When Ag2ZnSiS2Se2 (space group Fmm2, no. 42) is calculated with SCAN, the mean electron effective mass is 0.17 m_e.